| compound | symmetry | theory | result |
|---|---|---|---|
| 4H-SiC with aluminum doping of 10^19 cm⁻³ for a growth temperature of 2200 °C and an anion share of 1 | - | r²SCAN | common logarithm of the number of holes per cubic centimeter 18.25; acceptor level above the valence band maximum 0.160 eV; common logarithm of the solubility per cubic centimeter 20.65; supersaturation of the dopant -1.45 eV |
| monoclinic thallium(I) metaphosphate (TlPO$_3$) | #4 | r²SCAN+rVV10 | density 5.85 g/cm³; energy relative to competing phases 18 meV per atom; crystal binding energy relative to isolated atoms 4.88 eV atom⁻¹ |